Q: What does rev-vdW-DF2//r²SCAN+rVV10 give for the reaction Ru(tmm)(CO)3 → Ru(tmm)(CO)2* + CO (Ru(tmm)(CO)3 = tricarbonyl(trimethylenemethane)ruthenium) at a full inhibitor layer of acetic acid (bound by AcOH + OH* → C2H3O2* + H2O; 0.7 per nm²) on methylated amorphous SiO2 (a model of SiOCH), with 2.8 Si-CH3 and 1.4 OH per nm² (1.45 nm² cell) (remark: not checked against measurements; an unconfirmed saddle; one patch of a glass that a learned potential made; the slab may have a lower form)?
A: The transition-state energy (relative to the separated reactants) is 1.28 eV, the activation barrier (from the adsorbed state) is 1.74 eV and the shift of the transition-state energy by the inhibitor (inhibited less uninhibited surface, each at its best site) is 0.08 eV.